Simulation summary

HfZrO4 in Pc, vacancy of O next to a vacancy of O, polar orthorhombic phase, Hf and Zr in alternate (001) planes, charge -1, spin 1/2, on the O site with 2 Hf and 2 Zr at a mean 2.19 Å and the O site with 2 Hf and 2 Zr at a mean 2.19 Å, about C1 symmetry, nucleus: Hf with 7 O at 2.04 to 2.26 Å, 3.5 Å from the atom with the most spin; HSE06 hybrid DFT (remark: this charge is never the stable one); net unpaired spin inside the atomic Voronoi polyhedron 0.010 electrons; d-projected spin magnetization within the atom's PAW sphere 0.009 electrons
alpha-aluminum(III) oxide in R3̄c, missing Al atom neighboring a Cl substitutional on O (V_Al–Cl_O), charge -1, spin 1/2, about C1 symmetry, nucleus: Al with 6 O at 1.82 to 1.99 Å, 1.93 Å from the atom with the most spin; PBEsol on HSE06 geometries; net unpaired spin inside the atomic Voronoi polyhedron -0.003 electrons
monoclinic hafnium(IV) oxide, S substitutional on O (S_O), charge -1, spin 1/2, on the O site with 3 Hf at a mean 2.08 Å, about C1 symmetry, nucleus: Hf with 7 O at 2.05 to 2.24 Å, 3.31 Å from the atom with the most spin; DD-PBE0 on HSE06 geometries; net unpaired spin inside the atomic Voronoi polyhedron 0.035 electrons
diamond-cubic germanium, Ge vacancy (V_Ge), at the measured lattice, charge -1, spin 1/2, about Cs symmetry, nucleus: Ge with 4 Ge at 2.45 to 2.47 Å, 4.21 Å from the atom with the most spin; HSE06 hybrid DFT (remark: probably depends on the cell's size; sensitive to the k-mesh); net unpaired spin inside the atomic Voronoi polyhedron 0.036 electrons; N_s↑ − N_s↓ in the atom's PAW sphere 0.003 electrons; site-projected net spin of p character (PAW sphere) 0.019 electrons; d-projected spin magnetization within the atom's PAW sphere 0.001 electrons
4H-carborundum, Cu substitutional on Si (Cu_Si), 4H polytype, charge -1, spin 1, on the hexagonal site of Si, about C3v symmetry, nucleus: C with 4 Si at 1.88 to 1.89 Å, 4.8 Å from the atom with the most spin, mean of 3 alike; r²SCAN on HSE06 geometries (remark: not fully relaxed); net unpaired spin inside the atomic Voronoi polyhedron 0.016 electrons
elemental silicon-I, C interstitial defect neighboring an Au substitutional (Cᵢ–Au_Si), charge -2, spin 1/2, about Cs symmetry, nucleus: Si with 4 Si at 2.34 to 2.36 Å, 3.23 Å from the atom with the most spin, mean of 2 alike; r²SCAN on HSE06 geometries (remark: another electronic state than HSE06's); net unpaired spin inside the atomic Voronoi polyhedron 0.008 electrons
beta-gallium sesquioxide in C2/m, Cr substitutional on Ga (Cr_Ga), charge +1, spin 1, on the Ga site with 6 O at a mean 2.00 Å, about Cs symmetry, nucleus: Cr with 6 O at 1.85 to 2.02 Å, part of the defect and with the most spin; DD-PBE0 on HSE06 geometries; net unpaired spin inside the atomic Voronoi polyhedron 2.013 electrons
monoclinic indium gallium zinc oxide (InGaZnO₄) in P2/m, Co substitutional on Ga (Co_Ga), Ga and Zn ordered in rows, charge +1, spin 3/2, about Cs symmetry, nucleus: O with 1 Co at 1.86 Å, 2 Zn at 2.01 Å and 1 Ga at 2.16 Å, 1.86 Å from the atom with the most spin; r²SCAN on HSE06 geometries (remark: the ground state is unsure); net unpaired spin inside the atomic Voronoi polyhedron 0.164 electrons
hexagonal lanthanum sesquioxide, missing O atom neighboring a missing O atom (V_O–V_O), charge -2, spin 1, on the O site with 6 La at a mean 2.73 Å and the O site with 4 La at a mean 2.39 Å, about Cs symmetry, nucleus: La with 6 O at 2.38 to 2.85 Å, 3.69 Å from the atom with the most spin; HSE06 hybrid DFT; net unpaired spin inside the atomic Voronoi polyhedron 0.082 electrons; N_s↑ − N_s↓ in the atom's PAW sphere -0.001 electrons; site-projected net spin of p character (PAW sphere) 0.004 electrons; d-projected spin magnetization within the atom's PAW sphere 0.029 electrons; N_f↑ − N_f↓ in the atom's PAW sphere 0.008 electrons
β-trisilicon tetranitride, Pt interstitial defect (Ptᵢ), charge +1, spin 1/2, about Ci symmetry, nucleus: Pt with 6 N at 2.40 to 2.67 Å, part of the defect and with the most spin; HSE06 hybrid DFT; net unpaired spin inside the atomic Voronoi polyhedron 0.704 electrons; N_s↑ − N_s↓ in the atom's PAW sphere -0.007 electrons; site-projected net spin of p character (PAW sphere) 0.001 electrons; d-projected spin magnetization within the atom's PAW sphere 0.712 electrons
orthorhombic disilicon dinitride oxide (Si₂N₂O) in Cmc2₁, missing O atom neighboring N on the O site (V_O–N_O), charge 0, spin 1/2, about Cs symmetry, nucleus: Si with 1 O at 1.62 Å and 3 N at 1.72 to 1.73 Å, 3.85 Å from the atom with the most spin, mean of 2 alike; PBEsol on HSE06 geometries; net unpaired spin inside the atomic Voronoi polyhedron 0.001 electrons
quartz (silicon(IV) oxide) in P3₂21, H interstitial defect neighboring an Al substitutional on Si (Hᵢ–Al_Si), charge +1, spin 1/2, about C1 symmetry, nucleus: Si with 4 O at 1.59 to 1.67 Å, 1.67 Å from the atom with the most spin; r²SCAN on HSE06 geometries (remark: HSE06, which gave the structure, may spread the hole too far); net unpaired spin inside the atomic Voronoi polyhedron -0.011 electrons
zinc blende SiGe in F4̄3m, F interstitial defect neighboring a missing Ge atom (Fᵢ–V_Ge), an ordered alloy, charge -2, spin 1/2, about Cs symmetry, nucleus: Si with 4 Ge at 2.40 Å, 6.13 Å from the atom with the most spin, mean of 2 alike; r²SCAN on HSE06 geometries; net unpaired spin inside the atomic Voronoi polyhedron 0.011 electrons
cubic yttrium sesquioxide, missing Y atom (V_Y), charge -2, spin 1/2, on the Y site with 6 O at a mean 2.28 Å, about C1 symmetry, nucleus: Y with 6 O at 2.20 to 2.37 Å, 2.29 Å from the atom with the most spin; DD-PBE0 on HSE06 geometries (remark: this charge is never the stable one); net unpaired spin inside the atomic Voronoi polyhedron -0.009 electrons
hexagonal gallium mononitride, Mn substitutional on Ga (Mn_Ga), charge 0, spin 2, about C3v symmetry, nucleus: Mn with 4 N at 1.91 to 2.01 Å, part of the defect and with the most spin; DD-PBE0 on HSE06 geometries; net unpaired spin inside the atomic Voronoi polyhedron 3.749 electrons